Calculated properties

Q: What does r2SCAN+rVV10 give for the (001) facet of Hf2CrN3 (Immm) (film 18.4 angstroms in thickness)?
A: The calculated bandgap is 0.00 eV.

Task: estimate the HISS result for a neutral Mo vacancy (14-fold site) in Mo4Cr3 (P6/mmm) (28-atom supercell).
Answer: density of electronic states g(E) within roughly 0.4 eV on either side of the Fermi level 0.562 states/eV per atom